{"compound": "CH₂CHCCH₂ on Ru(101̄5)", "method": "optB88-vdW//rev-vdW-DF2", "remark": "the same calculation in rev-vdW-DF2 missed its lab check", "formation energy ΔE_f with respect to gaseous CH₄ and H₂ [eV]": 2.68}
{"compound": "InGaZnO₄ (amorphous, 6.9 surface OH per nm²)", "system": "C atom (bonded to 3 H and O) of intact adsorbed MeOH, coverage = 0.86/nm2", "method": "r²SCAN on r²SCAN+rVV10 geometries", "remark": "one small patch, and a learned potential made the glass; the surface is metastable, as it has a lower form; at best metastable, as a reacted form is lower", "Bader effective charge of carbon in the ground state [e]": 0.41, "final-state partial charge on C from Bader analysis, including the charge of the core hole [e]": -0.60, "Bader electrons gained by the adsorbate upon core-hole creation (overestimates the charge transfer)": 0.14}